r2SCAN gives interstitially dissolved F at the [1-10] symmetric tilt Σ3 (112) grain boundary in CsCl-type IrAl (lowest-energy interstitial site, one solute atom per 0.88 nm²) (remark: not checked against measurements) a segregation energy, E_seg, with the solute at an interstitial site in bulk IrAl as reference (negative for attraction) of -2.43 eV.